First-principles data

Au4MoTe4 (space group P1) was studied in r²SCAN+rVV10, where its energy of formation equals -0.1 eV/atom. 2H-BaMnO₃ (space group P6₃/mmc) was studied in r2SCAN meta-GGA, where its energy of formation equals -2.6 eV/atom. Sn2NbTe6 (space group P2) was studied in r²SCAN+rVV10, where its energy of formation equals -0.3 eV/atom. Within r2SCAN meta-GGA, ZrNbMoN5 (space group P21) is found to have an energy of formation of -1.0 eV/atom.